When PdPt2In2 (C2/c) is calculated with r²SCAN, the density of states at the Fermi level with spin-orbit coupling is 0.34 per eV per atom.
When intermetallic Sr2AuGa (Amm2, No. 38) is calculated with r²SCAN, the density of states at the Fermi level with spin-orbit coupling is 0.76 per eV per atom.
We ran r²SCAN on Nb2VTe4 (C2/m) and found that its density of states at the Fermi level with spin-orbit coupling is 0.44 per eV per atom.
We ran r²SCAN on intermetallic Sc2Pd2Au (C2/c, No. 15) and found that its density of states at the Fermi level with spin-orbit coupling is 0.52 per eV per atom.
We ran r²SCAN on RhPt3Sn (Cmcm) and found that its density of states at the Fermi level with spin-orbit coupling is 0.82 per eV per atom.
We ran r²SCAN on YScIr (P-62m) and found that its density of states at the Fermi level with spin-orbit coupling is 1.12 per eV per atom and its atomization energy per atom with SOC is 5.64 eV per atom.
We ran r²SCAN on Ba2Au6ZnGa (R-3m) and found that its density of states at the Fermi level with spin-orbit coupling is 0.40 per eV per atom.
We ran r²SCAN on ordered NiSb0.5As1.5 (Pm, No. 6) and found that its density of states at the Fermi level with spin-orbit coupling is 0.38 per eV per atom.
When BaZn3Sb3 (P63/m) is calculated with r2SCAN+rVV10, the density of states at the Fermi level with spin-orbit coupling is 0.36 per eV per atom.
We ran r²SCAN on Rb2AlU3O12 (R-3m) and found that its density of states at the Fermi level with spin-orbit coupling is 0.38 per eV per atom.
We ran r²SCAN on intermetallic Sr3AuZn (Pmmn, No. 59) and found that its density of states at the Fermi level with spin-orbit coupling is 0.77 per eV per atom.
When intermetallic Ta4Nb3Ni6 (R-3m, No. 166) is calculated with r²SCAN, the density of states at the Fermi level with spin-orbit coupling is 1.05 per eV per atom and the atomization energy per atom with SOC is 6.14 eV per atom.